Calculated properties

Formula	Symmetry	Theory	Result
W3MoSe5Te3	P3m1	rev-vdW-DF2	compression modulus 47 GPa
Ta3Nb3Pb2	R32, rhombohedral	DFT (PBE)	lattice parameter along the a axis 7.689 Å; lattice constant c 9.090 Å; density 13.23 g/cm3; ⟨d_NN⟩ 2.766 Å; shortest bond length from Pb to its first coordination sphere 2.994 Å; longest Pb bond length in the first coordination shell 3.026 Å